r2SCAN gives Hg₃Nb₁₃N₁₂ [P6̄m2] a net magnetization of 0.0 μ_B/atom.
r2SCAN predicts that MnTaW6Se16 [Amm2] has a net magnetization of 0.0 μ_B/atom.
r²SCAN+rVV10 gives Li₆Nb₅SbF₃₆ [P3] a net magnetization of 0.0 μ_B/atom.
OFR2 predicts that B2 FeCo has a net magnetization of 2.3 μ_B/atom. As measured, it has a saturation moment per atom of 2.5 μB (0 K).